According to ωB97M-V//ωB97X-D3(BJ), gaseous InF2(OH) (name: difluoro(hydroxo)indium) has a O 2p share of the orbital emptied by vertical ionization of 94 % and a root-mean-square radius of the orbital emptied by vertical ionization of 1.0 Å. According to ωB97M-V//ωB97X-D3(BJ), gaseous SnOF (name: fluorooxotin) has a O 2p share of the orbital emptied by vertical ionization of 42 %, a Sn 5s share of the orbital emptied by vertical ionization of 29 %, a Sn 5p share of the orbital emptied by vertical ionization of 18 %, a F 2p share of the orbital emptied by vertical ionization of 8 % and a root-mean-square radius of the orbital emptied by vertical ionization of 1.8 Å. At the ωB97M-V//ωB97X-D3(BJ) level, gaseous mmp (name: 1-methoxy-2-methyl-2-propoxyl radical) shows a O 2p share of the orbital emptied by vertical ionization of 79 %, a C 2p share of the orbital emptied by vertical ionization of 14 % and a root-mean-square radius of the orbital emptied by vertical ionization of 1.5 Å. According to ωB97M-V//ωB97X-D3(BJ), gaseous TMCTS (name: 2,4,6,8-tetramethylcyclotetrasiloxane) has a O 2p share of the orbital emptied by vertical ionization of 34 %, a C 2p share of the orbital emptied by vertical ionization of 29 %, a H 1s share of the orbital emptied by vertical ionization of 25 %, a Si 3p share of the orbital emptied by vertical ionization of 6 % and a root-mean-square radius of the orbital emptied by vertical ionization of 2.7 Å. According to ωB97M-V//ωB97X-D3(BJ), gaseous Zn(OH)(dmap) (name: (1-dimethylamino-2-propoxo)(hydroxo)zinc) has a O 2p share of the orbital emptied by vertical ionization of 74 %, a H 1s share of the orbital emptied by vertical ionization of 12 %, a C 2p share of the orbital emptied by vertical ionization of 7 % and a root-mean-square radius of the orbital emptied by vertical ionization of 1.5 Å. At the ωB97M-V//ωB97X-D3(BJ) level, gaseous Sn(OH)3 (name: trihydroxotin) shows a O 2p share of the orbital emptied by vertical ionization of 38 %, a Sn 5s share of the orbital emptied by vertical ionization of 32 %, a Sn 5p share of the orbital emptied by vertical ionization of 22 %, a share of the orbital emptied by vertical ionization that lies outside the free atoms' occupied shells of 4 % and a root-mean-square radius of the orbital emptied by vertical ionization of 1.8 Å. At the ωB97M-V//ωB97X-D3(BJ) level, gaseous In(OEt)3 (name: triethoxoindium) shows a O 2p share of the orbital emptied by vertical ionization of 76 %, a H 1s share of the orbital emptied by vertical ionization of 11 %, a C 2p share of the orbital emptied by vertical ionization of 10 % and a root-mean-square radius of the orbital emptied by vertical ionization of 1.6 Å. According to ωB97M-V//ωB97X-D3(BJ), gaseous CuH(dmap) (name: (1-dimethylamino-2-propoxo)hydridocopper) has a O 2p share of the orbital emptied by vertical ionization of 73 %, a H 1s share of the orbital emptied by vertical ionization of 10 %, a Cu 3d share of the orbital emptied by vertical ionization of 9 %, a C 2p share of the orbital emptied by vertical ionization of 5 % and a root-mean-square radius of the orbital emptied by vertical ionization of 1.4 Å. According to ωB97M-V//ωB97X-D3(BJ), gaseous ZnMe(OMe) (name: methoxo(methyl)zinc) has a O 2p share of the orbital emptied by vertical ionization of 78 %, a H 1s share of the orbital emptied by vertical ionization of 13 %, a C 2p share of the orbital emptied by vertical ionization of 4 % and a root-mean-square radius of the orbital emptied by vertical ionization of 1.3 Å. According to ωB97M-V//ωB97X-D3(BJ), gaseous Sn(O)Me2 (name: dimethyloxotin) has a O 2p share of the orbital emptied by vertical ionization of 88 %, a C 2p share of the orbital emptied by vertical ionization of 8 % and a root-mean-square radius of the orbital emptied by vertical ionization of 1.4 Å. At the ωB97M-V//ωB97X-D3(BJ) level, gaseous BMe(OH)2 (name: dihydroxy(methyl)borane) shows a O 2p share of the orbital emptied by vertical ionization of 63 %, a C 2p share of the orbital emptied by vertical ionization of 24 %, a H 1s share of the orbital emptied by vertical ionization of 4 % and a root-mean-square radius of the orbital emptied by vertical ionization of 1.6 Å. According to ωB97M-V//ωB97X-D3(BJ), gaseous Si(O)H(OH) (name: hydrido(hydroxo)oxosilicon) has a O 2p share of the orbital emptied by vertical ionization of 89 %, a H 1s share of the orbital emptied by vertical ionization of 5 %, a Si 3p share of the orbital emptied by vertical ionization of 4 % and a root-mean-square radius of the orbital emptied by vertical ionization of 1.2 Å. At the ωB97M-V//ωB97X-D3(BJ) level, gaseous TeO2Cl2 (name: dichlorodioxotellurium) shows a O 2p share of the orbital emptied by vertical ionization of 93 %, a Cl 3p share of the orbital emptied by vertical ionization of 4 % and a root-mean-square radius of the orbital emptied by vertical ionization of 1.4 Å. According to ωB97M-V//ωB97X-D3(BJ), gaseous B(O)Me (name: methyloxoboron) has a O 2p share of the orbital emptied by vertical ionization of 75 %, a B 2p share of the orbital emptied by vertical ionization of 15 %, a H 1s share of the orbital emptied by vertical ionization of 4 % and a root-mean-square radius of the orbital emptied by vertical ionization of 1.2 Å. At the ωB97M-V//ωB97X-D3(BJ) level, gaseous Pd(hfac)2 (name: bis(hexafluoroacetylacetonato)palladium) shows a O 2p share of the orbital emptied by vertical ionization of 40 %, a C 2p share of the orbital emptied by vertical ionization of 38 %, a Pd 4d share of the orbital emptied by vertical ionization of 20 % and a root-mean-square radius of the orbital emptied by vertical ionization of 2.4 Å. According to ωB97M-V//ωB97X-D3(BJ), gaseous GeMe3(OMe) (name: methoxytrimethylgermane) has a O 2p share of the orbital emptied by vertical ionization of 60 %, a C 2p share of the orbital emptied by vertical ionization of 24 %, a H 1s share of the orbital emptied by vertical ionization of 11 % and a root-mean-square radius of the orbital emptied by vertical ionization of 1.8 Å. According to ωB97M-V//ωB97X-D3(BJ), gaseous H2O2 (name: hydrogen peroxide) has a O 2p share of the orbital emptied by vertical ionization of 96 % and a root-mean-square radius of the orbital emptied by vertical ionization of 1.1 Å. According to ωB97M-V//ωB97X-D3(BJ), gaseous SO2Br (name: bromodioxosulfur) has a O 2p share of the orbital emptied by vertical ionization of 35 %, a Br 4p share of the orbital emptied by vertical ionization of 32 %, a S 3p share of the orbital emptied by vertical ionization of 15 %, a S 3s share of the orbital emptied by vertical ionization of 13 %, a share of the orbital emptied by vertical ionization that lies outside the free atoms' occupied shells of 5 % and a root-mean-square radius of the orbital emptied by vertical ionization of 1.8 Å. At the ωB97M-V//ωB97X-D3(BJ) level, gaseous Ta(OMe)5 (name: pentamethoxotantalum) shows a O 2p share of the orbital emptied by vertical ionization of 79 %, a H 1s share of the orbital emptied by vertical ionization of 13 %, a C 2p share of the orbital emptied by vertical ionization of 5 % and a root-mean-square radius of the orbital emptied by vertical ionization of 2.0 Å. At the ωB97M-V//ωB97X-D3(BJ) level, gaseous SnCl(OH)3 (name: chlorotrihydroxotin) shows a O 2p share of the orbital emptied by vertical ionization of 89 %, a Cl 3p share of the orbital emptied by vertical ionization of 10 % and a root-mean-square radius of the orbital emptied by vertical ionization of 1.9 Å. At the ωB97M-V//ωB97X-D3(BJ) level, gaseous Si(OMe)3(OAc) (name: (acetato)trimethoxysilane) shows a O 2p share of the orbital emptied by vertical ionization of 86 %, a C 2p share of the orbital emptied by vertical ionization of 9 % and a root-mean-square radius of the orbital emptied by vertical ionization of 1.7 Å. At the ωB97M-V//ωB97X-D3(BJ) level, gaseous GaH2(OMe) (name: dihydrido(methoxo)gallium) shows a O 2p share of the orbital emptied by vertical ionization of 72 %, a H 1s share of the orbital emptied by vertical ionization of 14 %, a C 2p share of the orbital emptied by vertical ionization of 6 %, a Ga 4p share of the orbital emptied by vertical ionization of 5 % and a root-mean-square radius of the orbital emptied by vertical ionization of 1.3 Å. At the ωB97M-V//ωB97X-D3(BJ) level, gaseous VO(OH)3 (name: trihydroxooxovanadium) shows a O 2p share of the orbital emptied by vertical ionization of 100 % and a root-mean-square radius of the orbital emptied by vertical ionization of 1.9 Å. According to ωB97M-V//ωB97X-D3(BJ), gaseous ScCl2(OEt) (name: dichloro(ethoxo)scandium) has a O 2p share of the orbital emptied by vertical ionization of 56 %, a Cl 3p share of the orbital emptied by vertical ionization of 18 %, a H 1s share of the orbital emptied by vertical ionization of 14 %, a C 2p share of the orbital emptied by vertical ionization of 9 % and a root-mean-square radius of the orbital emptied by vertical ionization of 2.0 Å.